Simulation summary

amorphous In-Ga-O with In:Ga = 1:1, O atom (neighbours Ga at 1.86 Å (which has 4 O), In at 2.19 Å (5 O), In at 2.21 Å (6 O), In at 2.45 Å (6 O); 2.72 Å from the defect) at interstitial H (charge -1; as H on metal; nearest metals In at 1.8 Å, In at 2.1 Å, In at 3.1 Å, Ga at 3.3 Å and Ga at 3.3 Å) by r2SCAN (remark: such values missed their lab check; a learned potential made the glass; usually not the lowest form at this charge; includes a lasting rearrangement of the glass) => NQCC C_Q for ¹⁷O -3.80 MHz, asymmetry η_Q of the quadrupole coupling tensor 0.49
Hf0.5Zr0.5O2/SiO2/Si(001), O atom (bonded to 1 Si at 1.63 Å and 1 Zr at 1.94 Å with an angle of 130°; 3.1 Å from the defect's centre; 2.2 Å into the amorphous SiO2 from the SiO2/Hf0.5Zr0.5O2 interface nearest the channel's lower face) at interstitial H (charge -1; 2.5 Å into the amorphous SiO2 from the SiO2/Hf0.5Zr0.5O2 interface nearest the channel's lower face) in a stack by PBEsol ΔSCF on HSE06 geometries (remark: atoms' shifts narrowly missed their lab check; one small model of the interface; atoms move off their sites; a final state kept from drawing electrons into an empty level) => O 1s XPS chemical shift from the mean line inside the amorphous SiO2 on the top face of the channel in the defect-free stack -1.38 eV, initial-state (ground-state) contribution to the O 1s CLS vs. the mean line in defect-free amorphous SiO2 on the upper face of the channel -0.57 eV, O 1s shift, final-state (screening) part, relative to the mean line inside the defect-free amorphous SiO2 on the upper face of the channel -0.81 eV
ZrSiO4 (I41/amd), Pb on Zr's site, with the pure elements as reservoirs by rev-vdW-DF2 with HSE06 band edges (remark: not checked against measurements) => energy of defect formation with the Fermi level at the gap centre 9.03 eV, energetically most favorable charge state, Fermi level halfway between VBM and CBM 0.00 e
HfZrO4 (hafnium zirconate) (Pc), Mg_Hf-W_Hf associate, polar orthorhombic phase, Hf and Zr in alternate (001) planes, charge +1, spin 1/2, about C1 symmetry, nucleus: W with 7 O at 1.77 to 2.27 Å, part of the defect, 3.77 Å from the atom with the most spin by r²SCAN on HSE06 geometries (remark: transition-metal guests' couplings missed their lab check; the isotropic part lacks core polarization; in a test radical the isotropic part was over 25% off the all-electron value) => b(¹⁸³W) (hyperfine tensor with A∥ = a + 2b) -0.12 MHz
hydroxyl-terminated monoclinic HfO2(-111) with 2.3 terminal and 2.3 bridged OH per nm², band of the Hf-O stretch of OH bonded to Hf (mixed with the torsion of OH bonded to Hf; one mode per cell) at the reacting site before the step O-H* + AlEt3 → O-AlEt2* + C2H6, cell area 1.3 nm² by rev-vdW-DF2 (remark: not checked against measurements) => out-of-plane IR intensity per cell 17 km/mol
amorphous In-Ga-Zn oxide (In:Ga:Zn = 1:1:2), O atom (bonded to 2 In and 1 Ga; 2.82 Å from the defect) at interstitial H (charge +1; as a hydroxyl; nearest metals Ga at 2.5 Å, In at 2.6 Å, In at 2.7 Å, Ga at 2.9 Å and Zn at 3.0 Å) by r2SCAN (remark: such values missed their lab check; a learned potential made the glass) => NQCC C_Q for ¹⁷O 5.32 MHz, asymmetry η_Q of the quadrupole coupling tensor 0.56
amorphous In-Ga-Zn oxide (In:Ga:Zn = 2:1:1), O atom (bonded to 2 Ga and 2 Zn; 2.83 Å from the defect) at an O vacancy with one H 2.1 Å away (charge -1; as H on metal; the missing O was bonded to 2 Ga and 1 Zn; the metals nearest to the vacant site are Ga at 1.6 Å, Zn at 1.9 Å, Ga at 1.9 Å, Ga at 2.7 Å and Zn at 3.4 Å) by LAK on r²SCAN geometries (remark: such values missed their lab check; a learned potential made the glass; it may ionize in a larger cell; metals trap two of the electrons, and in HSE06 such forms are almost never as stable as charge +1) => NQCC C_Q for ¹⁷O 2.70 MHz
hydroxylated rutile SnO2(110) (4.7 terminal OH nm⁻², 4.7 bridging OH nm⁻²), reaction O-H* + TiCl4 → O-TiCl3* + HCl (first ligand exchange), 1.29 nm² surface cell by rev-vdW-DF2//r²SCAN+rVV10 (remark: r2SCAN+rVV10 missed its lab check on barriers; includes a rearrangement after desorption; sensitive to the slab's thickness; the saddle may be that of another motion) => max(E_j − E_i) over all states i and later states j of the reaction path, including the desorbed state 0.75 eV
gas-phase reaction Hf(CH3O)(MeCp)2(CH3) + cyclo[OSiH2OSiH2OSiH2] → Hf(OSiH2OSiH2OSiH2CH3)(CH3O)(MeCp)2, second reactant: a molecular model of a siloxane ring of three Si; surface modeled: silica by transition-state theory with Eckart tunneling on PW6B95-D3(BJ)//ωB97X-D3(BJ) (remark: not checked against measurements; part of the path wasn't followed, so the barrier may be higher) => log10 rate constant (cm3 molecule-1 s-1, 100 °C, high-P limit) -27.5, log10 rate constant (cm3 molecule-1 s-1, 200 °C, high-P limit) -25.3, log10 rate constant (cm3 molecule-1 s-1, 300 °C, high-P limit) -23.7, log10 rate constant (cm3 molecule-1 s-1, 400 °C, high-P limit) -22.6
amorphous Ga-Zn-O with Ga:Zn = 1:5, O atom (neighbours Ga at 1.80 Å (which has 3 O), Ga at 1.86 Å (4 O), Zn at 1.99 Å (4 O); 2.76 Å from the defect) at an O vacancy (charge +2; the missing O was bonded to 2 Ga and 1 Zn; nearest metals Ga at 2.1 Å, Zn at 2.6 Å, Zn at 3.0 Å, Ga at 3.3 Å and Zn at 3.4 Å) by LAK ΔSCF on r²SCAN geometries (remark: not checked against measurements; a learned potential made the glass; without the cell's charged background, about 0.2 eV higher per unit of positive charge) => O 1s BE shift vs. mean O BE of the defect-free film 0.90 eV
CoSi2 (cobalt disilicide) (Fm-3m), vacancy-mediated Ni diffusion, starting from Ni_Si + V_Si, lowest-energy pair with Ni moved to the Co site by RPBE on r²SCAN geometries (remark: not checked against measurements; an upper bound; a lower path may be missing; activation energies built on it missed their lab check) => 3D migration barrier 1.67 eV, highest saddle-point energy for solute jumps, relative to the most stable solute–vacancy pair 1.19 eV
amorphous Ga-Zn oxide (Ga:Zn = 2:1), O atom (bonded to 2 Ga and 1 Zn at 1.83 to 2.00 Å), defect-free, quenched sample 5 by r²SCAN with semicore states (remark: such values missed their lab check; a learned potential made the glass) => NQCC C_Q for ¹⁷O 5.14 MHz
F/SiO2(101) (α-cristobalite, F coverage 4.9 nm⁻²), one impact of a neutral 50 eV Ar atom, θ = 0° from the surface normal, impact parameter b = 0.67 Å (F, height 0.9 Å) and 1.21 Å (Si, depth 0.6 Å), T_slab = 0 K, depth = 0 at the topmost host atom, negative above by r²SCAN molecular dynamics (remark: one trajectory, not a mean) => change in potential energy ΔU at t = 0.8 fs -0.01 eV, change in potential energy ΔU at t = 5 fs 0.13 eV, change in potential energy ΔU at t = 9.2 fs 1.74 eV, change in potential energy ΔU at t = 13.4 fs 10.41 eV, change in potential energy ΔU at t = 16.1 fs 16.09 eV, change in potential energy ΔU at t = 19.2 fs 16.41 eV
Si on C's site near the interface of nitrided SiO2 on the polar faces of 4H-SiC, 0.4 Å into the 4H-SiC from interface 2, the C face, (000-1), of 4H-SiC against nitrided SiO2, at a site bonded to 1 O + 3 Si by TASK (remark: one site in one model; a charge may be bound only by the small cell; the same calculation in HSE06 missed its lab check) => effective correlation energy U for defect charge q = 0 3.56 eV, effective correlation energy U for defect charge q = -1 0.20 eV
metal-ferroelectric-metal stack of (001)-oriented P4mm PbZr0.5Ti0.5O3 and Au(001) electrodes at zero bias, 17 cation planes thick, ending in (Zr,Ti)O2, ordered alloy, fcc Au strained to fit the film, abrupt single-domain model, at the interface that the polarization points away from by r²SCAN+rVV10 (remark: not checked against measurements) => N_contacts/A for Ti(film)–Au(electrode) 12.6 per nm², shortest Ti(film)–Au(electrode) distance 3.28 angstrom, average contact length d_avg from titanium in the film to gold in the electrode 3.28 angstrom
partially F-terminated AlN(0001) (three F to every four top Al atoms), surface Al atom (bonded to 3 N and F; 1.8 Å below the adsorbate-free surface's top heavy atom) beside intact adsorbed pyridine, adsorbed at a surface density of 1.00 × 10¹⁴ per cm² by HSE06 ΔSCF on r²SCAN+rVV10 geometries (remark: its lab check passed, but had no case like this; the slab has an unscreened polarization field; the slab's own field lowers the top's lines by roughly 0.55 eV against the substrate's; its calibration, in a metal, may not carry over; a bond of the surface opens) => binding energy E_b of the aluminum 2p3/2 level with respect to the vacuum level of the surface without adsorbates (calibrated to one measured line) 80.86 eV